Q: What does PBE give for the (110) surface of B2 TiRu (space group Pm-3m) (10.9 Å film)?
A: The work function Φ is 4.47 eV.

Task: estimate the PBE result for Ca12N4As3P (space group Pm).
Answer: effective mass of electrons 0.37 m₀

Q: What does r²SCAN give for normal spinel magnesium indium sulfide?
A: The ε∞ (isotropic average) is 5.644.

Task: estimate the LDA result for the (0 0 1) surface plane of c-titanium disulfide (t_film = 12.0 Å) (remark: doubtful: it includes the strain energy of another functional's geometry).
Answer: surface energy 0.60 J m⁻²